Simulation summary

When the second transition state for cleavage of the In–P bond in the InP cluster model In(OH)2(H2O)-PH2 by OH⁻ in water (3 further explicit waters, etchant at 1 mol/L, hydrolysis; at this point: H transfer) is calculated with ωB97M-V/SMD//B3LYP-D4, the Wiberg index of the scissile In–P bond to the leaving group is 0.04, the charge of the central In in Knizia's intrinsic atomic orbital scheme is 1.60 e and the IAO atomic charge on the departing P atom is -0.48 e.